DFT results

When La4GeAs2Te [P2/m] is calculated with r2SCAN+rVV10, the C46 is 19.2 GPa.

When La4PtAsTe2 [No. 10] is calculated with r2SCAN+rVV10, the C46 is 10.1 GPa.

We ran r²SCAN on V5NiRu6 [No. 71] and found that its C11 is 404 GPa, its C12 is 225 GPa, its C13 is 157 GPa, its C22 is 307 GPa, its C23 is 205 GPa and its C33 is 397 GPa.

When CoNi5 [No. 65] is calculated with r²SCAN, the C44 is 156 GPa, the C55 is 153 GPa and the C66 is 148 GPa.

We ran r2SCAN+rVV10 on Ba2Sn3S8 [No. 12] and found that its C46 is -0.9 GPa.

When MoMn3B4 [Pm] is calculated with r²SCAN, the C44 is 219 GPa, the C55 is 165 GPa, the C66 is 206 GPa, the C15 is -9.1 GPa, the C25 is 1.1 GPa and the C35 is -16.3 GPa.

We ran r²SCAN on MnFeP2 [No. 31] and found that its C44 is 118 GPa, its C55 is 105 GPa and its C66 is 127 GPa.

We ran r2SCAN+rVV10 on Ti2IrSe6 [C2/m] and found that its C46 is 10.2 GPa.